First-principles data

1. Ni15CuAl4 in P4/mmm: DFT-r2SCAN plasma frequency 3.67 eV, rms Fermi velocity 3.07 ×10⁵ m/s, resistivity times mean free path 13.2 ×10⁻¹⁶ Ω m², lowest plasma frequency 3.06 eV, highest plasma frequency 3.94 eV, resistivity times mean free path along best axis 11.3 ×10⁻¹⁶ Ω m²